First-principles data

formula & symmetry & case & method & remark & result \\
\hline
tetragonal PbCdZn$_2$Se$_4$ & I$\bar{4}$ & (100) slab, 15.3 Å thin film & r2SCAN+SOC & - & conduction band minimum below the vacuum level 3.76 eV \\
tetragonal Hf$_3$Si$_2$ & P4/mbm & Ru-on-Hf substitution (Ru$_{\mathrm{Hf}}$) (4-fold site), sublattice concentration 1/24 & DFT (r2SCAN) & - & D(E) averaged from about 0.4 eV below to about 0.4 eV above E$_F$ 0.584 states/eV per atom \\
HfZn2Ga2 & Cmcm & (001) surface, 7.7 Å film & r2SCAN+rVV10+SOC & - & electron work function 4.45 eV \\
Fe2Co3Ge & P-3m1 & (10-10) surface, 3.4 Å film & hybrid DFT (HSE06) & doubtful: the cells may be in different spin or electronic states, so their differences needn't come from the stated change & D(E) averaged from about 0.2 eV below to about 0.2 eV above E$_F$ 0.195 states/eV per atom; spin polarisation near the Fermi level 14.49 %; largest on-site spin moment 3.367 Bohr magnetons \\